formula	space group	case	method	remark	work function [eV]
SrMgLaIn(110) slab	F-43m, No. 216	11.2 Å film	DFT (PBEsol)	-	3.2
Ti2Ta2C3	C2/m	(001) surface, 10.4 Å film	rMS-RPBEl	-	3.0
YCo2AlC(100) slab	Cmcm, No. 63	3.8 Å film	r2SCAN+rVV10	-	4.0
Ru2IrO6(0001) slab	P-3m1, No. 164	8.2 Å film	r2SCAN meta-GGA	-	5.5
BaPd8P2(001) slab	C2/m, No. 12	22.5 Å film	HISS	-	4.8
Zr3S2Se4	-	neutral Se vacancy (V_Se) (site 2 of 2) in a sheet, 27-atom cell	mBEEF	doubtful	5.0
Bi2Se2Te	-	P substituting for Se (P_Se) (6-fold site) in a sheet, 1 in 14	r2SCAN meta-GGA	doubtful	5.6
SrMgZn2Ge2	-	slab cut parallel to the (11-20) plane, about 9 Å thick (on the ordered crystal's own axes)	DFT-LDA	-	3.2
Nb4W3(0001) slab	R-3m, No. 166	19.4 Å film	WC	-	3.7
CaCu2In	Pmma	(001) surface, 21.5 Å film	MGGAC	-	3.6
ordered InP0.5As0.5(11-20) slab	P-6m2, No. 187	9.7 Å film	HSE06 hybrid DFT	-	5.3
Mg2Rh3In	P4/mmm	(101) surface, 11.9 Å film	HSE06 hybrid DFT	-	3.8
LaTiAlGe2(100) slab	I-4m2, No. 119	10.2 Å film	mBEEF	-	4.1
La4Pd2Ag5(100) slab	P2/m, No. 10	22.1 Å film	HSE06 hybrid DFT	-	3.4
ZrNiGe(10-10) slab	P6_3mc, No. 186	14.1 Å film	r2SCAN meta-GGA	-	4.8
Ni4Au2Si7(001) slab	C2/m, No. 12	22.4 Å film	r2SCAN+SOC	-	4.9